DFT results

Crystal  Symmetry  Functional  Result
orthorhombic Ag2 Ba1 S4 Sn1  #23  MS2  calculated minimum vertical gap between the valence and conduction bands 1.05 eV
rhombohedral Cr2 O8 Sr3  #166  HSEsol  calculated bandgap energy 2.21 eV